Calculated properties

## YInGaN3, (100) film, about 11 Å thick (on the ordered crystal's own axes), with P for the outermost N
r2SCAN results
E_vac − E_CBM: 5.45 eV

## (010) Ga4AlP4Sb surface [Cm, No. 8], 7.9 Å thick film
PBEsol results
E_vac − E_CBM: 4.24 eV

## NbSe2IBr [P-1, No. 2], two-dimensional structure, 2-layer slab
r²SCAN-L results
E_vac − E_CBM: 4.07 eV

## (010) InAl4As3Sb2 surface [Cm, No. 8], 8.4 Å thick film
SCAN results
E_vac − E_CBM: 4.09 eV

## (100) CsLiCu2Br4 surface [I222, No. 23], 9.8 Å thick film
LDA results
E_vac − E_CBM: 3.22 eV

## (11-20) ZnWN2 surface [P63/mmc, No. 194], 5.8 Å thick film
r²SCAN+SOC results
E_vac − E_CBM: 3.66 eV

## (100) bismuth orthovanadate surface [C2, No. 5], 12.6 Å thick film
PBEsol results
E_vac − E_CBM: 5.16 eV

## (11-20) MgTiN2 surface [R-3m, No. 166], 13.5 Å thick film
PBEsol results
E_vac − E_CBM: 3.49 eV

## (110) CaCuBi surface [F-43m, No. 216], 7.0 Å thick film
SOGGA results
E_vac − E_CBM: 3.48 eV

## (010) LiLa2NbO6 surface [P21/c, No. 14], 11.5 Å thick film
HISS results
E_vac − E_CBM: 1.52 eV

## (10-10) LiRhSe2 surface [P-3m1, No. 164], 9.8 Å thick film
HSE06 results
E_vac − E_CBM: 5.15 eV

## (010) InGaP2 surface [Cm, No. 8], 10.0 Å thick film
PBEsol+D3(BJ) results
E_vac − E_CBM: 4.15 eV

## (111) Sc2CrH6 surface [Fm-3m, No. 225], 15.0 Å thick film
HSE06 results
E_vac − E_CBM: 1.96 eV

## AsSeCl [C2/m, No. 12], two-dimensional structure, 3-layer slab
LDA results
E_vac − E_CBM: 5.05 eV

## (001) SiGe surface [P4122, No. 91], 12.5 Å thick hydrogen-passivated film
PBEsol results
E_vac − E_CBM: 3.81 eV

## (010) K2PbSSe surface [P21/m, No. 11], 10.8 Å thick film
r²SCAN+rVV10 results
E_vac − E_CBM: 2.38 eV